Formula, Symmetry, System, Functional, Density of electronic states g(E) within roughly 0.4 eV on either side of the Fermi level [states/eV per atom]
Ca2Cu3O5, Cmmm, "Ag substituting for Ca, 1 in 8", DFT-HSE06, 0.210